Q: What does B3LYP-D4/C-PCM give for the third intermediate in the aqueous cleavage of the Si-Ge bond of SiF3-GeH3 (a cluster model of SiGe) by OH⁻ (3 further explicit waters, etchant at 1 mol/L, associative path; at this point: with the bond broken and a new group on the center)?
A: The length of the Si–Ge bond to the leaving group is 4.326 Å, the Si-O bond length (entering group) is 1.576 Å and the angle between the newly formed bond and the leaving-group bond is 101 deg.